When Rh3Pb2S2 (R-3m) (+0.8% biaxial strain in the (0001) plane) is calculated with r2SCAN, the V/N is 19.2 Å³ per atom.